Q: What does r2SCAN ΔSCF on r2SCAN+rVV10 geometries give for a C atom (bonded to H and 2 C) of intact adsorbed acetylacetone (enol) on Ru(0001) surface with a 1/4 ML p(2×2) oxygen adlayer in hcp hollow sites (adsorption density 0.99 nm⁻²) (remark: not checked against measurements)?
A: The core-level C 1s binding-energy shift (relative to C bonded to H and 2 C in gaseous Hacac, after adding the adsorbate-free surface's work function) is -0.58 eV, the initial-state part of the C 1s shift (relative to C bonded to H and 2 C in gaseous Hacac, after adding the adsorbate-free surface's work function) is 1.52 eV and the final-state (screening) part of the C 1s shift (relative to C bonded to H and 2 C in gaseous Hacac, after adding the adsorbate-free surface's work function) is -2.10 eV.

Q: What does rev-vdW-DF2//r2SCAN+rVV10 give for the reaction [CHO2]* + Mo(CO)6 → [CHO2]Mo(CO)5* + CO at a full inhibitor layer of HCOOH (bound by HCOOH + NH2* → CHO2* + NH3; 4.3 per nm²) on non-crystalline Si3N4 with 4.3 surface NH2 and 4.3 surface NH per square nanometer (1.16 nm² supercell) (remark: not checked against measurements; its edge-sharing tetrahedra may be unusually reactive; one patch of a glass that a learned potential made; the separated products may be too high; the slab has a lower form)?
A: The ΔE, separated reactants → separated products is 0.60 eV.

Q: What does HSE06 give for Ga on Si's site in α-quartz SiO2 (P3221)?
A: The Ga–O nearest-neighbour bond length for charge +1 is 1.74 Å, the off-center displacement of Ga (charge state +1) is 0.24 Å, the Ga–O nearest-neighbour bond length for charge 0 is 1.76 Å, the off-center displacement of Ga (charge state 0) is 0.29 Å, the Ga–O nearest-neighbour bond length for charge -1 is 1.80 Å and the off-center displacement of Ga (charge state -1) is 0.10 Å.

Task: estimate the CCSD(T)//PBE0-D3(BJ) result for the gas-phase reaction Al(CH3CH(CH3)O)(CH3)2 → Al(CH3)2 + CH3CH(CH3)O (remark: not checked against measurements).
Answer: reaction enthalpy ΔrH at T = 298 K 501.3 kJ mol⁻¹

Task: estimate the B2GP-PLYP-D3(BJ)//ωB97X-D3(BJ) result for gaseous MnI (name: manganese monoiodide) (remark: not checked against measurements; probably a little low, as the bonds to iodine come out too short).
Answer: vertical electron affinity 1.35 eV and vertical detachment energy (VDE) of the anion 1.72 eV

Q: What does PBEsol give for Ca-doped monoclinic ZrO2 (P21/c) with Ca on 6.25% of cation sites and charge-compensating vacancies on 3.12% of O sites (on a (111) polar-phase template at +2% epitaxial strain, in its own energetically favored orientation, one Zr30Ca2O62 quasirandom configuration) (remark: not checked against measurements)?
A: The mean strain-clamped static permittivity, electronic plus ionic is 21.7, the out-of-plane static permittivity at fixed strain, long axis about 55° and twofold axis about 55° from the film normal, with the normal inside the obtuse monoclinic angle is 22.0, the mean electronic dielectric constant is 5.31, the ε_min^S (static, smallest principal value) is 18.7, the intermediate principal static dielectric constant at constant strain is 22.7 and the highest principal static relative permittivity at constant strain is 23.7.

Task: estimate the ωB97X-D3(BJ) result for gaseous Nb(NMe2)2⁺ (triplet, cation of: bis(dimethylamido)niobium).
Answer: net Hirshfeld charge on the Nb atom 0.76 e, Hirshfeld group charge per coordinated dimethylamide 0.12 e, Hirshfeld spin population ρ_spin(Nb) 1.92 and Hirshfeld spin population on each NMe2 ligand 0.04

Q: What does HSE06-D3(BJ)//r2SCAN+rVV10 give for the reaction Hf* + 4 F* + 2 SiI4(g) → Hf vacancy + HfF2I2(g) + 2 SiFI3(g) at a top Hf atom (originally bonded to 6 F) on amorphous HfF4 (1.39 nm² cell) (remark: r2SCAN+rVV10 missed its lab check on which materials etch; one site of one small amorphous model)?
A: The overall reaction energy, normalised to the number of atoms removed is 2.42 eV.

Task: estimate the ωB97M-V//ωB97X-D3(BJ) result for gaseous C2H5 (name: ethyl radical) (remark: more diffuse functions might bind the anion more; the ion is at best metastable).
Answer: adiabatic electron affinity (EA_a) -0.24 eV

Task: estimate the CCSD(T)//PBE0-D3(BJ) result for the gas-phase reaction SnH3(iBu) → SnH4 + Me2C=CH2 (remark: not checked against measurements).
Answer: reaction enthalpy ΔHr at T = 298 K 87.3 kJ mol⁻¹

Task: estimate the transition-state theory on ωB97M-V//PBE0-D3(BJ) result for the gas-phase reaction PH2(NHMe) → PH + MeNH2 (remark: not checked against measurements; the products need a change of spin).
Answer: decadic logarithm of k∞ in s⁻¹ at a temperature of 200 °C -12.7, decadic logarithm of k∞ in s⁻¹ at a temperature of 300 °C -8.1 and decadic logarithm of k∞ in s⁻¹ at a temperature of 400 °C -5.0

Task: estimate the RPBE//r2SCAN+rVV10 result for the reaction SiCl2(g) → SiCl2* (addition to dangling bonds; the Si atom bridges the two sites) at two bonded surface atoms (bare Ge and bare Ge) on otherwise H-covered Si(110) (1.25 nm² cell) (remark: not checked against measurements).
Answer: ΔE_rxn from the separated reactants to the product -0.86 eV

Q: What does r2SCAN+rVV10 give for the ligand transfer F* + SiCl(CH3)3 → Cl* + SiF(CH3)3, which hands Cl to a top La atom (originally bonded to 9 F) on (0001) facet of LaF3 (1.33 nm² surface cell)?
A: The atomic charge of the reacting La atom at the transition state from Bader analysis is 2.37 e, the atomic charge of the reacting F atom at the transition state from Bader analysis is -0.87 e, the atomic charge of the reacting Si atom at the transition state from Bader analysis is 2.96 e and the atomic charge of the reacting Cl atom at the transition state from Bader analysis is -0.73 e.

Q: What does HSE06 ΔSCF on r2SCAN geometries give for a random atom in amorphous In-Ga-Zn-O (In:Ga:Zn = 1:3:6) (in the absence of defects) (remark: not checked against measurements; a learned potential made the glass)?
A: The O 1s chemical shift with respect to the average O 1s binding energy in the defect-free film, highest of 32 sites is 0.82 eV, the O 1s binding energy shift scatter (1σ, 32 sites) is 0.44 eV, the O 1s core-level binding energy shift relative to the O average in the defect-free film, averaged over the 4 sites bonded to 2 Ga and 1 Zn is 0.39 eV, the O 1s core-level binding energy shift relative to the O average in the defect-free film, averaged over the 3 sites bonded to 1 Ga and 2 Zn is -0.18 eV, the O 1s core-level binding energy shift relative to the O average in the defect-free film, averaged over the 5 sites bonded to 1 Ga and 3 Zn is 0.06 eV and the average O 1s chemical shift for oxygen bonded to 1 In, 1 Ga and 2 Zn (6 sites, relative to the mean oxygen binding energy in the defect-free film) is 0.05 eV.

Task: estimate the LAK on r2SCAN geometries result for In-site-doped In2O3 (Ia-3) with [Ge]/([Ge] + [In]) = 3.12% (9.5×10²⁰ cm⁻³) (dopants: neutral and periodic, site neighbors: 6 O, lattice: undoped r2SCAN, site symmetry: -3, SOC: off) (remark: not checked against measurements; another form is close in energy, and other methods may prefer it).
Answer: impurity scattering potential for electrons (rms matrix element times cell volume) at q = 0.62 Å⁻¹ and 1.21 eV from the conduction band edge 50 eV Å³

Task: estimate the scalar-relativistic r2SCAN result for a two-atom system of uncharged Be and Ba in free space (lowest electronic state found, positive when Ba carries the partial positive charge).
Answer: electric dipole moment at an internuclear distance of 0.125 Å 1.80 D, electric dipole moment at an internuclear distance of 0.15 Å 2.21 D, electric dipole moment at an internuclear distance of 0.2 Å -4.57 D, electric dipole moment at an internuclear distance of 0.25 Å -4.31 D, electric dipole moment at an internuclear distance of 0.3 Å 2.29 D and electric dipole moment at an internuclear distance of 0.35 Å 2.13 D